Crystal; Case; Method; Remark; Areal density of O(film)–Ru(electrode) contacts [per nm²]; Minimum O(film)–Ru(electrode) interatomic distance d_min [Å]; Average O(film)–Ru(electrode) bond length [Å]; Areal density of Ca(film)–O(electrode) contacts [per nm²]; Minimum Ca(film)–O(electrode) interatomic distance d_min [Å]; Average Ca(film)–O(electrode) bond length [Å]
SrRuO3/t-PbTiO3 (P4mm)/SrRuO3 (001) junction with RuO2-terminated electrodes at zero bias (short circuit); 17 cation planes thick, ending in PbO, cubic perovskite SrRuO3 strained to fit the film, abrupt single-domain model, with Ca in place of all the outermost cations at its top interface, polarized toward the top interface, at the interface that the polarization points toward; r2SCAN+rVV10; not checked against measurements; 6.6; 2.03; 2.03; 26.6; 2.47; 2.47